Simulation summary

[EAM (force field)] Pt₂Ag₅Au₅ in Pmmm, under uniaxial strain of -1% in the [010] direction: E_strained − E_unstrained = 0.304 meV atom⁻¹, uniaxial stress (+ tensile, − compressive) = -0.600 GPa
[hybrid DFT (HSE06)] MnFe₅CoGe in P2/m, P2/m configuration, 29% heteroatomic pairs (remark: doubtful: it includes the strain energy of another functional's geometry): energy per atom referenced to the Pm atomic arrangement = 52.06 meV atom⁻¹
[r2SCAN+D3(BJ)] AuScO₂ in R-3m (remark: doubtful): effective mass of electrons = 0.63 m_0
[TASK] SrPtPb in P213: density of states within about 0.4 eV of the Fermi energy = 0.414 states/eV per atom
[MACE-MPA-0 (machine-learned potential)] ScTaCo in P4/nbm (remark: without LO-TO splitting): maximum zone-center phonon frequency (no LO-TO splitting) = 224 1/cm
[hybrid DFT (HSE06)] Ga₆P₂AsSb₃ in P3m1 (remark: doubtful: it includes the strain energy of another functional's geometry): heat of formation = -0.29 eV atom⁻¹
[DFT (r2SCAN)] Rh5Cu2 in Immm, +1.2% uniaxial strain along [001]: calculated Eg = 0.00 eV
[DFT (r2SCAN)] CdHg₄S₅ in I-4: C44 = 23.17 GPa, ν (Hill average) = 0.382, polycrystalline longitudinal sound velocity = 3.395 km/s, polycrystalline shear wave velocity = 1.484 km/s, Debye temperature (elastic) = 168.4 K